DFT-HSE06 gives C19H14F3N3 (P-1) a calculated VBM–CBM gap of 2.84 eV.
DFT-r2SCAN gives V4Mn3Ni (Pmmm) a position of the reflectivity dip of 510 nm and a reflectance at the dip minimum of 48 %.
DFT-r2SCAN predicts that CaYPd2 (Fm-3m) has an imaginary part of the interband dielectric function at 3 eV of 5.9 and an imaginary part of the interband dielectric function at 5 eV of 6.3.
DFT-r2SCAN gives Ba2Mg2GeSi (P-6m2) an elastic shear modulus of 28.8 GPa, a Young's modulus of elasticity of 68.4 GPa, a negative ratio of transverse to axial strain of 0.19, a calculated density of 3.82 g cm⁻³, a hydrostatic bulk modulus of 34.8 GPa and an elastic anisotropy index Aᵁ of 0.38.
DFT-HSE06 gives LiGdCl4 (I4_1/a) a calculated Eg^dir of 5.80 eV.
DFT-r2SCAN gives CuIn5 (P4/mmm) a color coordinate L* of 95, a CIELAB red-green coordinate a* of 0.00, a b* value of 0.00 and a CIELAB chroma C* of 1.
DFT-r2SCAN gives Sr2Pd2Ag (Immm) a color coordinate L* of 72, a CIELAB red-green coordinate a* of 0.00, a b* value of 1 and a CIELAB chroma C* of 1.
DFT-r2SCAN gives BaRhGe3 (I4mm) an imaginary part of the interband dielectric function at 3 eV of 14 and an imaginary part of the interband dielectric function at 5 eV of 7.6.
DFT-r2SCAN predicts that La2Ni3AuSi4 (P-4m2) has a mean imaginary part of the interband dielectric function from 800 to 2500 nm of 26.
r²SCAN shifted to the HSE06 gap gives La3SbO7 (Cmcm) a RI (long-wavelength limit) of 1.98, an electronic dielectric constant of 3.92, a real part of the complex refractive index at 589 nm of 2.01, a Δn(λ → ∞) of 0.023, a birefringence Δn at 589 nm of 0.025 and an Abbe number (νd) of 41.
r²SCAN+rVV10 gives U2O3Cl4 (C2/m) an effective mass mn* for electrons 2° away from the c axis of 3.8 m₀, a conduction-band effective mass along b of 15 m₀ and an effective electron mass at 2° to the a* axis of 17 m₀.
r²SCAN+rVV10 predicts that SiP2S6 (R3) has a P–S nearest-neighbor distance of 2.04 Å and a Si–S nearest-neighbor distance of 2.35 Å.
r²SCAN+rVV10 predicts that KTlSrCl6 (P-31c) has an electron occupation of the 3p subshell per potassium atom of 6.0, a normalized first moment of the occupied K 3p projected density of states about the VBM of -10.84 eV, an electron occupation of the 6s subshell per thallium atom of 1.0, a normalized first moment of the occupied Tl 6s projected density of states about the VBM of -5.30 eV, an electron occupation of the 6p subshell per thallium atom of 1.3 and an electron occupation of the 3p subshell per chlorine atom of 5.6.
DFT-r2SCAN gives MgTi2In4 (I4/mmm) a formation enthalpy of -0.15 eV atom⁻¹.
DFT-r2SCAN gives Sr2Pt4GeSb3 (P-4m2) an imaginary part of the interband dielectric function at 3 eV of 6.5 and an imaginary part of the interband dielectric function at 5 eV of 7.3.
DFT-r2SCAN gives SmNiP (P6_3/mmc) a real permittivity ε′ at 633 nm of 0.43 and an absorptive part ε2 of the complex permittivity for 633 nm light of 11.